- BBeTi (space group No. 187), (11-20) surface, slab thickness = 4.9 Å: DFT (PBE) mean density of states in a window of roughly ±0.2 eV centred on E_F 0.682 states/eV per atom
- Al2PtRh (space group No. 123), (110) surface, slab thickness = 11.0 Å: r2SCAN meta-GGA mean density of states in a window of roughly ±0.2 eV centred on E_F 0.343 states/eV per atom
- 4Hc-Se2Ta, 2D slab, layer number N = 1: DFT-LDA mean density of states in a window of roughly ±0.2 eV centred on E_F 0.817 states/eV per atom
- Rh2Sn (space group No. 62), (010) surface, slab thickness = 8.4 Å: DFT (PBEsol) mean density of states in a window of roughly ±0.2 eV centred on E_F 0.891 states/eV per atom
- orthorhombic PdSi, (001) surface, slab thickness = 6.1 Å: DFT (PBE) mean density of states in a window of roughly ±0.2 eV centred on E_F 0.446 states/eV per atom
- MoRe (space group No. 166): DFT (PBEsol) mean density of states in a window of roughly ±0.2 eV centred on E_F 0.912 states/eV per atom, mean Fermi speed 6.343 10⁵ m/s
- Al4Co (space group No. 87), (001) surface, slab thickness = 3.8 Å: DFT-LDA (remark: doubtful) mean density of states in a window of roughly ±0.2 eV centred on E_F 0.652 states/eV per atom
- rutile VO2 (space group P42/mnm), (001) surface, 5.6 Å film: DFT (PBEsol) mean density of states in a window of roughly ±0.2 eV centred on E_F 0.490 states/eV per atom, spin polarization ratio near the Fermi energy 94.93 %, largest local spin magnetic moment μ_spin 1.087 μB